Mg₂LaAu₄Zn in R3̄m, (112̄0)-oriented surface, 11.3 Å thick / r2SCAN meta-GGA / mean nearest-neighbour distance 2.760 Å / film thickness t from the outermost nuclear positions 9.207 Å / shortest interatomic distance 2.647 Å
Ca₂ZnNAs in P2₁/m, (1 0 0)-oriented surface, 19.0 Å thick / r2SCAN meta-GGA / mean nearest-neighbour distance 2.224 Å / film thickness t from the outermost nuclear positions 16.94 Å / shortest interatomic distance 1.908 Å
Cs₂AuCuSe₂ in C2/m, (0 1 0)-oriented surface, 10.8 Å thick / HSE06 hybrid DFT / mean nearest-neighbour distance 2.710 Å / film thickness t from the outermost nuclear positions 8.869 Å / shortest interatomic distance 2.285 Å
TaNbMoP₃ in Cm, (0 1 0)-oriented surface, 4.9 Å thick / r2SCAN meta-GGA / mean nearest-neighbour distance 2.434 Å / film thickness t from the outermost nuclear positions 3.829 Å / shortest interatomic distance 2.250 Å
MgCdSSe in P3m1, (112̄0)-oriented surface, 6.3 Å thick / HSE06 hybrid DFT / mean nearest-neighbour distance 2.477 Å / film thickness t from the outermost nuclear positions 4.487 Å / shortest interatomic distance 2.364 Å
MnFeB3 in Cmcm, (001) surface, 7.4 Å film / r2SCAN meta-GGA / mean nearest-neighbour distance 1.893 Å / film thickness t from the outermost nuclear positions 6.015 Å / shortest interatomic distance 1.658 Å
silver indium ditelluride (AgInTe₂) in Pna2₁, (0 1 0)-oriented surface, 13.6 Å thick / HSE06 hybrid DFT / mean nearest-neighbour distance 2.766 Å / film thickness t from the outermost nuclear positions 12.34 Å / shortest interatomic distance 2.671 Å
WTiSi₂ in Pmn2₁, (1 0 0)-oriented surface, 6.0 Å thick / r2SCAN meta-GGA / mean nearest-neighbour distance 2.448 Å / film thickness t from the outermost nuclear positions 4.204 Å / shortest interatomic distance 2.412 Å
BaIrPtGa₂ in P4/nmm, (1 0 0)-oriented surface, 10.9 Å thick / r2SCAN meta-GGA / mean nearest-neighbour distance 2.640 Å / film thickness t from the outermost nuclear positions 9.191 Å / shortest interatomic distance 2.428 Å
ZrOsAs in P6̄2m, (101̄0)-oriented surface, 17.0 Å thick / r2SCAN meta-GGA / mean nearest-neighbour distance 2.575 Å / film thickness t from the outermost nuclear positions 15.68 Å / shortest interatomic distance 2.455 Å
MoMnGaC in P3̄m1, (112̄0)-oriented surface, 7.4 Å thick / r2SCAN meta-GGA / mean nearest-neighbour distance 2.153 Å / film thickness t from the outermost nuclear positions 6.329 Å / shortest interatomic distance 1.944 Å
SrZn₂, (101̄1)-oriented film, around 14 angstroms thick, outermost strontium swapped out for europium / DFT (PBEsol) / mean nearest-neighbour distance 2.755 Å / out-of-plane distance between the outermost atoms 11.42 Å / minimum distance d_min from a substitution site to any atom in the rest of the slab 3.061 Å
Nb₂TiC₃ in C2/m, (0 1 0)-oriented surface, 9.3 Å thick / r2SCAN meta-GGA / mean nearest-neighbour distance 2.125 Å / film thickness t from the outermost nuclear positions 7.790 Å / shortest interatomic distance 2.036 Å
ScBi₃O₆ in P2₁/c, (0 1 0)-oriented surface, 9.2 Å thick / HSE06 hybrid DFT / mean nearest-neighbour distance 2.093 Å / film thickness t from the outermost nuclear positions 7.856 Å / shortest interatomic distance 1.944 Å
CaPdNiP₂, (100)-oriented film, around 8 angstroms thick, outermost calcium swapped out for strontium / DFT (PBEsol) / mean nearest-neighbour distance 2.402 Å / out-of-plane distance between the outermost atoms 6.362 Å / minimum distance d_min from a substitution site to any atom in the rest of the slab 3.104 Å
BaCo₂Ge₂ in I4/mmm, (1 0 0)-oriented surface, 5.9 Å thick / DFT (PBEsol) / mean nearest-neighbour distance 2.435 Å / film thickness t from the outermost nuclear positions 4.565 Å / shortest interatomic distance 2.197 Å
GaS in C2/m, sheet, 3 layers / r²SCAN+D3(BJ) / mean nearest-neighbour distance 2.331 Å / out-of-plane distance between the outermost atoms 18.54 Å / average interlayer spacing 6.752 Å
LaAgInGa in F4̄3m, (1 1 0)-oriented surface, 10.0 Å thick / r2SCAN meta-GGA / mean nearest-neighbour distance 2.982 Å / film thickness t from the outermost nuclear positions 8.148 Å / shortest interatomic distance 2.920 Å
Sc3PtGa5 in P-62m, (10-10) surface, 5.7 Å film / r2SCAN meta-GGA / mean nearest-neighbour distance 2.654 Å / film thickness t from the outermost nuclear positions 4.585 Å / shortest interatomic distance 2.632 Å
TiRuCoAl in F4̄3m, (1 1 0)-oriented surface, 6.3 Å thick / r2SCAN meta-GGA / mean nearest-neighbour distance 2.482 Å / film thickness t from the outermost nuclear positions 4.362 Å / shortest interatomic distance 2.409 Å
Ti₄Pt₅Zn in P4/mmm, (1 0 1)-oriented surface, 11.1 Å thick / r2SCAN meta-GGA / mean nearest-neighbour distance 2.636 Å / film thickness t from the outermost nuclear positions 10.41 Å / shortest interatomic distance 2.481 Å
Ba₂AgSi, (112̄0)-oriented film, slab thickness of about 9 Å, indexed in the ordered cell, Ag atoms nearest the surface replaced with Cu / DFT (PBEsol) / mean nearest-neighbour distance 2.786 Å / out-of-plane distance between the outermost atoms 6.841 Å / minimum distance d_min from a substitution site to any atom in the rest of the slab 2.347 Å
Mg₂Zn₃SSe₄ in Cm, (0 1 0)-oriented surface, 4.0 Å thick / HSE06 hybrid DFT / mean nearest-neighbour distance 2.364 Å / film thickness t from the outermost nuclear positions 3.110 Å / shortest interatomic distance 2.283 Å
Ti4Pd in I4/mmm, (101) surface, 9.1 Å film / r2SCAN meta-GGA / mean nearest-neighbour distance 2.686 Å / film thickness t from the outermost nuclear positions 8.120 Å / shortest interatomic distance 2.634 Å
Y3AlSe2 in Immm, (001) surface, 12.7 Å film / r2SCAN meta-GGA / mean nearest-neighbour distance 2.874 Å / film thickness t from the outermost nuclear positions 10.80 Å / shortest interatomic distance 2.845 Å
GaBN₂ in P3m1, (112̄0)-oriented surface, 7.2 Å thick / HSE06 hybrid DFT / mean nearest-neighbour distance 1.599 Å / film thickness t from the outermost nuclear positions 6.040 Å / shortest interatomic distance 1.431 Å
KBaSb in P6₃/mmc, (112̄0)-oriented surface, 8.9 Å thick / HSE06 hybrid DFT / mean nearest-neighbour distance 3.508 Å / film thickness t from the outermost nuclear positions 6.366 Å / shortest interatomic distance 3.356 Å
RbO8 in C2/m, (100) surface, 7.0 Å film / DFT (PBEsol) / mean nearest-neighbour distance 1.421 Å / film thickness t from the outermost nuclear positions 5.002 Å / shortest interatomic distance 1.224 Å
RbCrVCl₆, (112̄0)-oriented film, around 9 angstroms thick, outermost chlorine swapped out for iodine / DFT (PBEsol) / mean nearest-neighbour distance 2.473 Å / out-of-plane distance between the outermost atoms 9.977 Å / minimum distance d_min from a substitution site to any atom in the rest of the slab 2.562 Å
Tl5BiSe4 in C2/m, (010) surface, 6.4 Å film / DFT (PBEsol) / mean nearest-neighbour distance 2.923 Å / film thickness t from the outermost nuclear positions 5.182 Å / shortest interatomic distance 2.777 Å
Mo4ReS8Se2 in Cm, sheet, 1 layer / r²SCAN+D3(BJ) / mean nearest-neighbour distance 2.403 Å / out-of-plane distance between the outermost atoms 3.283 Å / lattice parameter a 5.573 Å / length of lattice vector b 16.10 Å
Sc₄AgZn₅ in P4/mmm, (1 1 0)-oriented surface, 6.9 Å thick / r2SCAN meta-GGA / mean nearest-neighbour distance 2.800 Å / film thickness t from the outermost nuclear positions 4.848 Å / shortest interatomic distance 2.678 Å